Simulation summary

gaseous OsMe3, name: trimethylosmium / ωB97X-D3(BJ) / Os(center)–C(ligand) distance 2.013 angstrom / carbon–osmium–carbon angle 111 degrees
gaseous Os(CO)4 / PBE0-D3(BJ) / Os-C bond distance, center to ligand 1.934 angstrom / intrinsic atomic orbital charge on the central Os 0.19 e / net atomic charge of the central osmium atom by Bader partitioning 0.73 e
gaseous OsMe2⁻, quartet, anion of: dimethylosmium / ωB97X-D3(BJ) / Os(center)–C(ligand) distance 2.159 angstrom / carbon–osmium–carbon angle 178 degrees